First-principles data

Formula & Symmetry & Functional & Remark & Heat of formation [eV atom⁻¹] \\
\hline
TiSi3C4 & Pmm2 & r2SCAN-L & - & -0.21 \\
GaAl2Sb3 & P31m & LDA & doubtful: it includes the strain energy of another functional's geometry & -0.14 \\
Hf2SnN & R-3m & r²SCAN & doubtful & -1.02 \\
Mg3PtAu2 & P4/mmm & r2SCAN+SOC & - & -0.69 \\
NaTl3Br4 & Cmmm & MS1 & - & -1.08 \\
TiMo2Ir & F-43m & MACE-MPA-0 (machine-learned potential) & - & -0.29 \\
AgZn2GaTe4 & I-42m & optB88-vdW & doubtful: it includes the strain energy of another functional's geometry & -0.34 \\
W4SeTe7 & Cm & rVV10 & - & -0.02 \\
BaPtAl3 & I4mm & HSE06 & - & -0.67 \\
Ti3Mo2WGe2Si & Amm2 & HSE06 & - & -0.53 \\
La2PSe & P4/mmm & r²SCAN & - & -2.10 \\
Li2HgTe2 & I4/mmm & PBEsol & - & -0.50 \\